First-principles data

According to HSE06-D3//r²SCAN+rVV10, AlMe2Cl adsorbed on chlorinated monoclinic HfO2(-111), with 2.3 terminal Cl and 6.9 bridging Cl per nm² (adsorbed without dissociation, 0.76/nm²) (remark: not checked against measurements) has an adsorption energy relative to half a free dimethylaluminum chloride molecule, [AlMe2Cl]2 of -0.23 eV.
According to ωB97M-V//r²SCAN+rVV10, AlMe3 adsorbed on GaN(10-10), with one NH2 on each top Ga and one H on each top N (adsorbed without dissociation, 1.01/nm²) (remark: not checked against measurements) has an adsorption energy referenced to half a gas-phase Al2Me6 dimer of -1.08 eV.